According to DFT (r2SCAN), Zn2CdO3 in Cmc21 has a density ρ of 6.15 g/cm^3, an energy relative to competing phases of 25 meV per atom and a cohesive energy of the solid of 3.57 eV per atom.
At the hybrid DFT (HSE06) level, Hg2TlCsS4 in I222 shows a volume of 32.8 Å³/atom.